formula, space group, system, functional, remark, "lowest principal value of the elastic dipole (positive if it expands the crystal) (charge +1, Fermi level at the valence band top) [eV]", "middle principal value of the elastic dipole (positive if it expands the crystal) (charge +1, Fermi level at the valence band top) [eV]", "highest principal value of the elastic dipole (positive if it expands the crystal) (charge +1, Fermi level at the valence band top) [eV]"
monoclinic HfO2, P21/c, "Sc on Hf's site next to interstitial Li, in its lowest form at each charge", HSEsol, the supercell may bias an open shell's anisotropy; not checked against measurements, -3.8, -0.7, 7.4